Simulation summary

## a single Au adatom on bare α-Al2O3(0001)
GGA-PBEsol results
remark: the same calculation in r2SCAN+rVV10 missed its lab check on barriers
Ea for hopping along the fast-diffusion direction: 0.253 eV

## a-Si3N4 slab terminated by NH2 (4.3 nm⁻²) and NH (4.3 nm⁻²), reaction N-H* + SiMe3(NEt2) → N-SiMe3* + HNEt2 (SiMe3(NEt2) = (diethylamino)trimethylsilane), 1.16 nm² cell, gas at 10 Pa
transition-state theory on r2SCAN+rVV10 results
remark: this method missed its lab check on sticking probabilities; its edge-sharing tetrahedra may be unusually reactive; one patch of a glass that a learned potential made; the slab has a lower form
activation energy for reaction out of the adsorbed state from the Arrhenius equation at 250 °C: 1.49 eV
log10 A (s⁻¹), reaction from the adsorbed state, 250 °C: 10.7
log10 of the first-order rate constant for reaction of the adsorbed species, in s⁻¹, at 250 °C: -3.7
base-10 logarithm of the reverse rate coefficient in s⁻¹ at 250 °C: -5.2
decadic logarithm of the reaction probability per incident molecule at 250 °C: -15.1

## reaction Ta((CH3)3CN)(NH)* → Ta((CH3)3CN)N* + H* on N-terminated ε-TaN(10-11)
harmonic transition-state theory on optB88-vdW//rev-vdW-DF2 results
remark: the same calculation in rev-vdW-DF2 missed its lab check on barriers
log10(k1/s⁻¹), forward step, T = 200 °C: 3.8
log10(k1/s⁻¹), forward step, T = 300 °C: 5.3
log10(k1/s⁻¹), forward step, T = 400 °C: 6.4
log10 of the site-normalized backward rate constant in s⁻¹ at unit coverages, 300 °C: -0.9

## single Mo atom on unsupported 1H-phase WSe2 monolayer with one substitutional O at an upper-face Se site
RPBE on r2SCAN+rVV10 geometries results
remark: the same calculation in r2SCAN+rVV10 missed its lab check; a lower state that displaces an atom of the sheet isn't counted
maximum binding energy over all sites, relative to the free atom (positive = bound): 1.24 eV
lowest-energy-site energy with respect to an adatom on the pristine monolayer: -0.99 eV

## the transition state of the gas-phase ligand exchange Ir(MeCp)(chd) + Al(CH3)3 → Ir(CH3)(chd) + Al(MeCp)(CH3)2, singlet path, step 1 of 2; chd: 1,3-cyclohexadiene
ωB97X-D3(BJ) results
Al–C distance (bond formed in the reaction): 2.40 Å
bond order (Mayer) of the Al–C bond formed on going from reactants to products: 0.35

## gaseous ZnHCl, name: chlorohydridozinc
ωB97X-D3(BJ) results
zero-point energy correction: 0.207 eV

## amorphous HfO2 surface at a coverage of 6.7 OH per nm², O atom (in CH3O3S; bonded to S) of reacted MeSO3H (split into CH3O3S (on Hf) and H (on O)), coverage 0.84 per nm²
HSE06 ΔSCF on r2SCAN+rVV10 geometries results
remark: not checked against measurements; one small patch, and a learned potential made the glass; other products may be lower
O 1s CLS w.r.t. the S-bound O site of gas-phase MsOH: -2.18 eV

## anatase polymorph of TiO2 with 1 O-site vacancy and substitution of 2 Ti by Nd per 16 formula units, lowest arrangement found, stress-free
HSE06 on r2SCAN+rVV10 geometries results
remark: the same calculation in r2SCAN+rVV10 missed its lab check; the rutile cell is partly reconstructed; the rutile cell can't hold a distortion that may lower it; these methods wrongly put other TiO2 phases below rutile
energy difference ΔE relative to the rutile structure: -94.8 meV per formula unit

## a-InGaZnO4, Zn atom (neighbours O at 1.90, 1.99, 1.99 and 2.00 Å; nearest metal Ga at 3.15 Å; 2.29 Å from the defect) at interstitial H (charge +1; as a hydroxyl; nearest metals Zn at 2.3 Å, Zn at 2.3 Å, Zn at 2.6 Å, Zn at 2.6 Å and In at 2.8 Å)
r²SCAN results
remark: not checked against measurements; a learned potential made the glass; without the cell's charged background, about 0.2 eV higher per unit of positive charge; with the core hole its sign may differ
Zn 1s XPS binding energy shift (initial-state approximation) referenced to the mean of all Zn sites in the defect-free film: 0.00 eV
initial-state Zn 1s core-level shift (CLS) from the same atom's binding energy in the pristine structure: 0.21 eV

## gaseous TeI2, name: tellurium diiodide
ωB97X-D3(BJ) results
distance from central Te to ligand I: 2.639 Å
I-Te-I bond angle: 99 degrees

## reaction Rh(acac)(CO)2* → Rh(CO)2* + acac* on Al/Rh-terminated RhAl(110), acac: acetylacetonate
rev-vdW-DF2 results
remark: this method missed its lab check; the barrier may be too low, as DFT didn't follow the whole path
ETS − EIS, with the adsorbed reactant as initial state: 0.41 eV
ETS − E(gas-phase reactant): -2.36 eV

## rs-AlN with 33.3 cation% Ca and 16.7 cation% V, stress-free, one quasi-random Al24Ca16V8N48 cell
r2SCAN+rVV10 results
remark: this method missed its lab check
ΔE relative to wurtzite: 103.4 meV per formula unit